We ran r2SCAN+rVV10//rev-vdW-DF2 on the elementary step Al(CH3)2ClF* → Al(CH3)ClF* + CH3* on RhAl(110) with mixed Al/Rh termination (remark: the same calculation in rev-vdW-DF2 missed its lab check; an earlier saddle may be higher) and found that its intrinsic activation energy of the surface step, from the adsorbed reactant is 0.09 eV.
When the bond scission of adsorbed CH3CH(CH3)OH that gives CH3C(CH3)OH* and H* on cobalt (0001) is calculated with rev-vdW-DF2 (remark: this method missed its lab check), the intrinsic activation energy of the surface step, from the adsorbed reactant is 0.98 eV and the transition-state energy referenced to the vapour-phase reactant is 0.27 eV.
We ran optB88-vdW//rev-vdW-DF2 on the fragmentation of surface-bound SiHN(C(CH3)(NCH3))(CH3) into SiH and N,N'-dimethylacetamidinate (Me-amd) adsorbates on δ-Ni2Si(100) with nickel termination (lattice constants b < a < c) (Me-amd: N,N'-dimethylacetamidinate) (remark: the same calculation in rev-vdW-DF2 missed its lab check) and found that its intrinsic activation energy of the surface step, from the adsorbed reactant is 0.65 eV.
When SiCl3 transfer from adsorbed cyclo[CH(SiCl3)CHCHCHCH] to the Si-terminated (10-11) surface of hexagonal MoSi2 to leave adsorbed Cp is calculated with RPBE//rev-vdW-DF2, the intrinsic activation energy of the surface step, from the adsorbed reactant is 2.14 eV and the transition-state energy referenced to the vapour-phase reactant is 1.91 eV.
We ran optB88-vdW//rev-vdW-DF2 on the reaction MoO(PhEt)* → Mo(PhEt)* + O* on Mo(110) (PhEt: ethylbenzene) (remark: the same calculation in rev-vdW-DF2 missed its lab check; the saddle has no imaginary mode on a rigid slab) and found that its intrinsic activation energy of the surface step, from the adsorbed reactant is 0.75 eV.
When the reaction Ru(C2H5)Cp(CO)2* → Ru(C2H4)Cp(CO)2* + H* on Ru(0001) precovered with 7.5 NH per nm² (1.59 nm² surface supercell) is calculated with r2SCAN+rVV10//rev-vdW-DF2 (remark: the same calculation in rev-vdW-DF2 missed its lab check on clean surfaces' barriers), the intrinsic activation energy of the surface step, from the adsorbed reactant is 1.00 eV, the transition-state energy referenced to the vapour-phase reactant is -1.43 eV and the transition-state energy relative to that on the clean surface, both referenced to the gas phase is 1.17 eV.
We ran RPBE//rev-vdW-DF2 on the bond scission of adsorbed WO2Cl that gives WOCl* and O* on tungsten (110) and found that its intrinsic activation energy of the surface step, from the adsorbed reactant is 0.10 eV.
We ran r2SCAN+rVV10//rev-vdW-DF2 on the reaction N2* → 2 N* on Si-terminated TaSi2(10-12) (remark: the same calculation in rev-vdW-DF2 missed its lab check) and found that its intrinsic activation energy of the surface step, from the adsorbed reactant is 1.12 eV and its transition-state energy referenced to the vapour-phase reactant is 0.71 eV.